Computed values

Formula  Symmetry  Case  Method  Remark  Result
InGaN2  Cm  -1.5% uniaxial strain along [001]  PET-OMat-S (machine-learned potential)  -  E<sub>strained</sub> − E<sub>unstrained</sub> 2.267 meV atom⁻¹; σ<sub>uniaxial</sub> (tensile > 0) -3.454 GPa
Sc<sub>3</sub>AlN<sub>4</sub>  Pm  (010) plane strained biaxially by -3%, remaining dimensions unchanged  PBE  doubtful  E<sub>strained</sub> − E<sub>unstrained</sub> 26.54 meV atom⁻¹
SiSn  R3m  -3% equibiaxial strain in (0001)  PET-OMat-S (machine-learned potential)  -  E<sub>strained</sub> − E<sub>unstrained</sub> 20.67 meV atom⁻¹; avg. in-plane stress (+ = tension) -4.150 GPa
MoTe<sub>4</sub>Br  -  nanosheet, uniaxial strain of +1% in the sheet plane, transverse to the shortest primitive vector  PBEsol  -  E<sub>strained</sub> − E<sub>unstrained</sub> -0.277 meV atom⁻¹; uniaxial membrane stress (negative in compression) -0.092 N/m